Computed values

- C2HgN2S2 (space group C2/m, no. 12), external pressure of 1.5 GPa: HSE06+D3 computed minimum direct band gap 3.523 eV
- CdHgZnS3 (space group Pmm2, no. 25): HSE computed minimum direct band gap 1.662 eV
- Ba2MnH7 (space group Cm, no. 8), fixed Ba2ReH7 cell: HISS+SOC computed minimum direct band gap 3.654 eV
- CsCaAs (space group P4/nmm, no. 129): evGW0@r2SCAN computed minimum direct band gap 2.806 eV
- SrSn5Te6 (space group C2/m, no. 12): M06-SX computed minimum direct band gap 0.793 eV
- CsK3Cl4 (space group Cmmm, no. 65), under biaxial strain of +3% in the (010) plane: HLE17 computed minimum direct band gap 6.411 eV
- hexagonal BaBr2 (space group P-62m), +3% uniaxial strain along [1-100]: TM computed minimum direct band gap 3.718 eV
- Rb2CdI3Cl (space group Immm, no. 71), fixed Rb2MgI3Cl cell: HSE computed minimum direct band gap 2.915 eV